DFT results

compound & case & functional & remark & ionisation potential averaged over the two faces [eV] & electron affinity E$_{vac}$ − E$_{C}$ (avg. of both sides) [eV] & computed band gap E$_{g}$ (counting any surface states) [eV] \\
\hline
a free-standing (-101) film of 6 cation layers cut from monoclinic (P21/c) ZrO2 & bare & r2SCAN+rVV10 & not checked against measurements; the k-mesh can miss a band edge & 6.75 & 2.36 & 4.40 \\
substrate-free HfO$_{2}$ film 8 cation layers thick, cut parallel to the (011) plane of the monoclinic P21/c crystal & 1 NH$_{3}$(ads) per side per cell, cell area 37 Å² & one-shot HSE06 on r2SCAN+rVV10 orbitals and geometries & not checked against measurements; sensitive to the arrangement of H; the k-mesh can miss a band edge & 6.75 & 1.02 & 5.73 \\
freestanding Hf$_{0.5}$Zr$_{0.5}$O$_{2}$ membrane with (010) faces and 6 cation layers, derived from the polar oIII polymorph (Pca2_1) & -1.5% in-plane biaxial strain, no adsorbates, polar axis along [001], Hf and Zr on alternating planes & one-shot HSE06 on r2SCAN+rVV10 orbitals and geometries & not checked against measurements; the k-mesh can miss a band edge & 8.13 & 2.66 & 5.47 \\